α-cristobalite SiO2(101) with a single-silanol density of 4.9 nm⁻², band of the bend of OH bonded to Si (mixed with the Si-O stretch of OH bonded to Si; one mode per cell) at the reacting site before the step O-HfBr3* + H2S → O-HfBr2(SH)* + HBr (earlier: HfBr4 binds at O-H and loses Br as HBr), 1.6 nm² cell
functional: HSE06-D3(BJ)
remark: such values missed their lab check in r2SCAN+rVV10
harmonic wavenumber: 908 cm^-1

clean anatase TiO2(101) surface, etch step *OH + *OH → *O + H2O(g) (H2O forming from OH and a neighbouring OH; once the site has reacted with 2 HBr), 1.16 nm² cell
functional: r2SCAN+rVV10
remark: not checked against measurements; the initial surface may have a lower form
reaction energy for infinitely separated products: 1.32 eV
ΔE to the adsorbed products, before desorption: 0.51 eV

bare InP(110), C atom (bonded to H and 2 C; one of 3 alike) of intact adsorbed pyridine, coverage 0.68 per nm²
functional: PBEsol ΔSCF on r2SCAN+rVV10 geometries
remark: its lab check passed, but had no case like this; less sure, as electrons probably drifted into a level that the hole pulls down
C 1s core ionization energy (relative to the vacuum level of the surface with no adsorbate, calibrated using one experimental peak): 290.39 eV

cubic AlSb (space group F-43m, no. 216), aluminum recoil atom, bonded to 4 Sb, 144-atom cell at 0 K, kicked along [-1 1 0.2], 43° from pointing at a bonded neighbour, on a line that passes 0.6 Å from the Al atom 4.3 Å ahead, one trajectory after a recoil of 9.95 eV
functional: r2SCAN molecular dynamics
time at which the potential energy reaches its maximum: 174.9 fs
distance of the primary knock-on atom (PKA) from its initial position when the potential energy is highest: 5.29 angstrom
shortest Al-Al interatomic distance in the supercell during the trajectory: 2.57 angstrom
minimum Al–Sb distance reached in the cell: 2.10 angstrom
shortest Sb-Sb interatomic distance in the supercell during the trajectory: 3.35 angstrom

one adsorbed Al atom at an A-type step (square microfacet) of Al(111) with an alternating Al–Ag step edge
functional: r2SCAN+rVV10
remark: this method missed its lab check on barriers; the adatom is metastable, as it's lower once it enters or rearranges the surface; the added element's arrangement is assumed
terrace hopping barrier, upper terrace: 0.031 eV
ledge diffusion barrier, hopping at the foot of the step: 0.444 eV
descent saddle-point energy for the hop mechanism, relative to the upper-edge adsorption site: 0.339 eV
E_ES (hopping), descent saddle relative to terrace saddle: 0.304 eV
exchange barrier for interlayer transport down the step, measured from the upper-edge site: 0.015 eV
ΔE_ES for the exchange mechanism, E_TS(descent) − E_TS(terrace): -0.019 eV

splitting of the germanium–oxygen bond of Ge(OH)3-OSiH3, a cluster mimicking the oxide formed from SiGe, by a water molecule in aqueous solution, 1 further explicit water, in pure water, associative path
functional: PBE0-D3(BJ)/SMD//B3LYP-D4
remark: this method missed its lab check; in ωB97M-V/SMD it lies below a neighboring minimum, so is no barrier from that side
Gibbs energy of activation Δ‡G for TS1 measured from the isolated reactants (formation of the Ge-O bond, 25 °C): 32.4 kJ/mol

CdTe (F-43m) with Al on 3.12% of the Cd sites (4.5×10²⁰ cm⁻³), periodic array of neutral dopants, at the undoped r2SCAN+rVV10 lattice, no spin-orbit coupling
functional: LAK on r2SCAN geometries
remark: not checked against measurements
number of delocalised electrons contributed per dopant: 1

aqueous cleavage of the Hf-N bond of Hf(NH2)3-NHHf(NH2)3 (a cluster model of a nitrogen-rich nitride of Hf) by H2O2 (keeping its O-O bond), 3 further explicit waters, etchant at 1 mol/L, a path on which the metal first binds the new group
functional: r2SCAN-D4/SMD//B3LYP-D4
remark: this method missed its lab check; includes the metal's uptake of water; the metal may hold too few waters; forms with a further bridge, which can be much lower, were left out
G_rel of the 2nd TS (H transfer, 25 °C, reference: reactants at infinite separation): -434.8 kJ/mol